Simulation summary

Ca₃MgAg (P2₁/m, monoclinic) / DFT-r2SCAN / field gradient Vzz (Mg) -0.32 ×10²¹ V/m² / field gradient's asymmetry (Mg) 0.64 / quadrupole coupling size (Mg) 1.55 MHz / highest NQR line (Mg) 0.434 MHz / field gradient Vzz (Ag) -6.08 ×10²¹ V/m² / field gradient's asymmetry (Ag) 0.16
Sc3Ga (Immm) / DFT-r2SCAN / field gradient Vzz (Ga) 1.19 ×10²¹ V/m² / field gradient's asymmetry (Ga) 0.40 / quadrupole coupling size (Ga) 4.92 MHz / highest NQR line (Ga) 2.52 MHz
Ba₂(CN₂)F₂ (P3̄m1, trigonal) / DFT-r2SCAN / field gradient Vzz (N) 1.25 ×10²¹ V/m² / field gradient's asymmetry (N) 0.00 / quadrupole coupling size (N) 0.616 MHz / highest NQR line (N) 0.462 MHz / field gradient Vzz (F) -0.157 ×10²¹ V/m² / field gradient's asymmetry (F) 0.00
Ni₇AlAs₂ (I4/mmm, tetragonal) / DFT-r2SCAN / field gradient Vzz (Al) -0.66 ×10²¹ V/m² / field gradient's asymmetry (Al) 0.00 / quadrupole coupling size (Al) 2.36 MHz / highest NQR line (Al) 0.707 MHz / field gradient Vzz (As) -0.33 ×10²¹ V/m² / field gradient's asymmetry (As) 0.00
Rh3InPbS2 (R-3m) / DFT-r2SCAN / field gradient Vzz (Rh) 1.61 ×10²¹ V/m² / field gradient's asymmetry (Rh) 0.38 / field gradient Vzz (In) 23.0 ×10²¹ V/m² / field gradient's asymmetry (In) 0.00 / quadrupole coupling size (In) 430 MHz / highest NQR line (In) 71.6 MHz
FePd₈Au₃ (P1̄, triclinic) / DFT-r2SCAN / field gradient Vzz (Fe) 1.02 ×10²¹ V/m² / field gradient's asymmetry (Fe) 0.48
Ce₆Ru₂Pb (C2/m, monoclinic) / DFT-r2SCAN / field gradient Vzz (Ru) 19.8 ×10²¹ V/m² / field gradient's asymmetry (Ru) 0.12 / quadrupole coupling size (Ru) 221 MHz / highest NQR line (Ru) 66.0 MHz / field gradient Vzz (Pb) -11.7 ×10²¹ V/m² / field gradient's asymmetry (Pb) 0.64
K₂TlCrI₆ (R3̄, rhombohedral) / r²SCAN+U+rVV10 / field gradient Vzz (Cr) -0.053 ×10²¹ V/m² / field gradient's asymmetry (Cr) 0.28 / quadrupole coupling size (Cr) 0.193 MHz / highest NQR line (Cr) 0.098 MHz / field gradient Vzz (I) 40.8 ×10²¹ V/m² / field gradient's asymmetry (I) 0.02
KTlIn₂I₈ (I4̄m2, tetragonal) / r²SCAN+rVV10 / field gradient Vzz (K) -0.41 ×10²¹ V/m² / field gradient's asymmetry (K) 0.00 / quadrupole coupling size (K) 0.591 MHz / highest NQR line (K) 0.296 MHz / field gradient Vzz (Tl) -2.42 ×10²¹ V/m² / field gradient's asymmetry (Tl) 0.00
calcite-type iron borate / r²SCAN+U / field gradient Vzz (O) -7.42 ×10²¹ V/m² / field gradient's asymmetry (O) 0.30 / quadrupole coupling size (O) 4.59 MHz / highest NQR line (O) 1.35 MHz
FeNi₁₅Ge₄ (P4/mmm, tetragonal) / DFT-r2SCAN / field gradient Vzz (Fe) 1.24 ×10²¹ V/m² / field gradient's asymmetry (Fe) 0.00
Na₃Li₃CdI₈ (R3̄m, rhombohedral) / r²SCAN+rVV10 / field gradient Vzz (Na) -0.106 ×10²¹ V/m² / field gradient's asymmetry (Na) 0.40 / quadrupole coupling size (Na) 0.268 MHz / highest NQR line (Na) 0.137 MHz / field gradient Vzz (Li) 0.00 ×10²¹ V/m² / field gradient Vzz (Cd) 0.58 ×10²¹ V/m²
Ba₂TbInSe₅ (Cmc2₁, orthorhombic) / r²SCAN+rVV10 / field gradient Vzz (In) 10.0 ×10²¹ V/m² / field gradient's asymmetry (In) 0.84 / quadrupole coupling size (In) 187 MHz / highest NQR line (In) 29.3 MHz
Sc₆NiRu₂ (Fmmm, orthorhombic) / DFT-r2SCAN / field gradient Vzz (Ni) 0.14 ×10²¹ V/m² / field gradient's asymmetry (Ni) 0.71 / quadrupole coupling size (Ni) 0.533 MHz / highest NQR line (Ni) 0.288 MHz / field gradient Vzz (Ru) 3.63 ×10²¹ V/m² / field gradient's asymmetry (Ru) 0.08
BaCu2Al3 (P6/mmm) / DFT-r2SCAN / field gradient Vzz (Ba) 7.70 ×10²¹ V/m² / field gradient's asymmetry (Ba) 0.00 / quadrupole coupling size (Ba) 44.0 MHz / highest NQR line (Ba) 22.0 MHz / field gradient Vzz (Cu) -1.34 ×10²¹ V/m² / field gradient's asymmetry (Cu) 0.00
LaInGa (P3m1) / DFT-r2SCAN / field gradient Vzz (La) 3.82 ×10²¹ V/m² / field gradient's asymmetry (La) 0.00 / quadrupole coupling size (La) 19.0 MHz / highest NQR line (La) 4.08 MHz / field gradient Vzz (In) 0.74 ×10²¹ V/m² / field gradient's asymmetry (In) 0.00
Tl₆MnNbS₈ (P4̄3m, cubic) / r²SCAN+rVV10 / field gradient Vzz (Mn) 0.00 ×10²¹ V/m² / field gradient Vzz (Nb) 0.00 ×10²¹ V/m²
Hf2ZnSb3 (P-4m2) / DFT-r2SCAN / field gradient Vzz (Hf) 2.38 ×10²¹ V/m² / field gradient's asymmetry (Hf) 0.25 / quadrupole coupling size (Hf) 194 MHz / highest NQR line (Hf) 41.2 MHz / field gradient Vzz (Zn) -1.03 ×10²¹ V/m² / field gradient's asymmetry (Zn) 0.00
SrEuNiO₂Br₂ (I4mm, tetragonal) / r²SCAN+U / field gradient Vzz (Sr) 2.49 ×10²¹ V/m² / field gradient's asymmetry (Sr) 0.03 / quadrupole coupling size (Sr) 18.3 MHz / highest NQR line (Sr) 3.06 MHz / field gradient Vzz (Eu) 7.69 ×10²¹ V/m² / field gradient's asymmetry (Eu) 0.51
ZrRhZn₂ (Pmmn, orthorhombic) / DFT-r2SCAN / field gradient Vzz (Zr) 7.95 ×10²¹ V/m² / field gradient's asymmetry (Zr) 0.42 / quadrupole coupling size (Zr) 33.8 MHz / highest NQR line (Zr) 9.82 MHz / field gradient Vzz (Rh) 3.30 ×10²¹ V/m² / field gradient's asymmetry (Rh) 0.31
CaIn2Bi2 (I4/mmm) / r²SCAN+rVV10 / field gradient Vzz (Ca) 1.88 ×10²¹ V/m² / field gradient's asymmetry (Ca) 0.00 / quadrupole coupling size (Ca) 1.85 MHz / highest NQR line (Ca) 0.397 MHz / field gradient Vzz (In) 13.5 ×10²¹ V/m² / field gradient's asymmetry (In) 0.00
Ba₃ThTe₇ (Imm2, orthorhombic) / r²SCAN+rVV10 / field gradient Vzz (Th) -8.94 ×10²¹ V/m² / field gradient's asymmetry (Th) 0.29 / quadrupole coupling size (Th) 672 MHz / highest NQR line (Th) 198 MHz
Hf₄NbC₅ (I4/m, tetragonal) / DFT-r2SCAN / field gradient Vzz (Hf) 2.33 ×10²¹ V/m² / field gradient's asymmetry (Hf) 0.19 / quadrupole coupling size (Hf) 190 MHz / highest NQR line (Hf) 40.6 MHz / field gradient Vzz (Nb) 2.90 ×10²¹ V/m² / field gradient's asymmetry (Nb) 0.00
CaYGa (Pnma, orthorhombic) / DFT-r2SCAN / field gradient Vzz (Ga) 2.58 ×10²¹ V/m² / field gradient's asymmetry (Ga) 0.58 / quadrupole coupling size (Ga) 10.7 MHz / highest NQR line (Ga) 5.62 MHz